compound; symmetry; functional; shear modulus G [GPa]; elastic modulus [GPa]; lab value
matlockite-type BaBrF; P4/nmm; r2SCAN; 19; 50; -
In2GeBi2; P-1; r2SCAN+rVV10; 15; 39; -
Mg3MnTe4; Pmn21; r2SCAN; 13; 35; -
LaCo2Ge2; I4/mmm; r2SCAN; 65; 161; -
Fe6Ga; R-3m; r2SCAN; 71; 188; -
Ge2Mg2P3Sb; C2; r2SCAN; 30; 78; -
CsCl-type BeTi; -; r2SCAN; 83; 205; -
Bi2F7Tl; P21/c; r2SCAN+rVV10; 11; 30; -
enargite-type Cu3PS4; -; r2SCAN; 39; 102; -
Ca3Pd4P4; Immm; r2SCAN; 56; 143; -
Mo2O12Y5; C2/m; r2SCAN; 78; 203; -
KLiTiF6; P312; r2SCAN; 15; 38; -
chalcopyrite AgGaS2; I-42d; r2SCAN+rVV10; 18; 50; shear modulus 19 GPa, Young's modulus 52 GPa
ilmenite-type CuO3V; R-3; r2SCAN+U; 31; 86; -
Co3O6Tl; C2/m; r2SCAN+U; 69; 177; -
InTi2Zn2; Cmmm; r2SCAN; 69; 168; -